According to DFT-HSE06, a Be_Ni center in NiSi2 (space group Fm-3m) (1 of 8 replaced) has a substitution energy of 2.27 eV. According to r²SCAN+D3(BJ)-ATM, a Br_I center (site 2 of 2) in K2ScTlI6 (space group R3) (1 of 24 replaced) (remark: doubtful: it includes the strain energy of another functional's geometry) has a substitution energy of -0.54 eV. According to rVV10, a Br_S center (3-fold site) in stibnite Sb2S3 (space group Pnma) (1 of 24 replaced) has a substitution energy of 0.00 eV. At the r²SCAN+SOC level, an As_Si center (next to 5 Hf, 3 Pd and 1 Si) in Hf2PdSi2 (space group C2/m) (1 of 12 replaced) (remark: doubtful: it includes the strain energy of another functional's geometry) shows a substitution energy of 0.52 eV. According to r²SCAN+D3(BJ), a H_O center (site 4 of 4) in Ba2ZnSi2O7 (space group C2/c) (1 of 14 replaced) has a substitution energy of 6.34 eV. According to MACE-MPA-0 (machine-learned potential), a Ti_In center (site 1 of 3) in In7Te10 (space group R32) (1 of 14 replaced) has a substitution energy of 0.49 eV. At the DFT-r2SCAN level, an In_Pb center (next to 6 Se) in Pb5Se2Te3 (space group C2/m) (1 of 15 replaced) shows a substitution energy of 0.69 eV. According to DFT-r2SCAN, a Pb_Sb center in Zr6PtSb2 (space group P31m) (1 of 12 replaced) has a substitution energy of 1.32 eV. According to DFT-r2SCAN, a Si_Ge center in Hf2TiGeO8 (space group Cmmm) (1 of 4 replaced) (remark: doubtful: two programs disagree under PBEsol) has a substitution energy of -2.55 eV. According to SevenNet-0 (machine-learned potential), Sn substituting for Ga (site 2 of 3) in In3Ga3N4As2 (space group P3m1) (1 in 9) has a substitution energy of 0.39 eV. According to DFT-r2SCAN, Hg substituting for In in Au4InSn2 (space group Pbam) (1 in 4) has a substitution energy of 0.60 eV. According to LAK, a Pb_Sn center in ZrSnS3Se (space group Imm2) (1 of 4 replaced) (remark: doubtful: it includes the strain energy of another functional's geometry) has a substitution energy of 1.17 eV. According to r²SCAN+SOC, an Y_Ca center (site 2 of 3) in SrCa6Mg2 (space group P4/mmm) (1 of 24 replaced) (remark: doubtful: it includes the strain energy of another functional's geometry) has a substitution energy of 0.39 eV. According to DFT-r2SCAN, V substituting for Al in zinc-blende AlP (space group F-43m) (1 in 27) has a substitution energy of 1.18 eV. According to MACE-MPA-0 (machine-learned potential), O substituting for N (6-fold site) in SrHf3N4 (space group P63/mmc) (1 in 24) has a substitution energy of -1.38 eV. At the DFT-PBEsol level, Ta substituting for Zr (site 2 of 2) in Zr4AuC2As (space group P-6m2) (1 in 16) shows a substitution energy of 0.59 eV. At the DFT (LDA) level, a Se_S center (next to 4 Bi) in CsCuBi2S4 (space group P2_1/m) (1 of 16 replaced) (remark: doubtful: it includes the strain energy of another functional's geometry) shows a substitution energy of 0.57 eV. According to vdW-DF-cx, a Cu_Si center in La2Ni2GeSi (space group P4mm) (1 of 4 replaced) (remark: doubtful: it includes the strain energy of another functional's geometry) has a substitution energy of 1.67 eV. At the DFT-r2SCAN level, a N_Se center in B1 ScSe (1 of 16 replaced) (remark: doubtful) shows a substitution energy of -0.06 eV. According to SOGGA, an In_Ge center in SnGeSi6 (space group Amm2) (1 of 4 replaced) (remark: doubtful) has a substitution energy of 0.79 eV. According to HSE06+D3(BJ), an As_Se center in ZrPtS2Se2 (space group P-3m1) (1 of 8 replaced) has a substitution energy of 1.05 eV. According to PET-OMat-S (machine-learned potential), a substitutional vanadium impurity at the Cr site (next to 5 Cr and 7 Ga) in Cr3Ga4 (space group C2/m) (1 of 18 replaced) has a substitution energy of -0.48 eV. At the PET-OMat-S (machine-learned potential) level, Sb substituting for W in NbW2MoS8 (space group Imm2) (1 in 4) (remark: doubtful: it includes the strain energy of another functional's geometry) shows a substitution energy of 4.97 eV. According to mBEEF, a S_Te center in Cd3HgSe2Te2 (space group Cmm2) (1 of 8 replaced) (remark: doubtful: it includes the strain energy of another functional's geometry) has a substitution energy of -0.21 eV.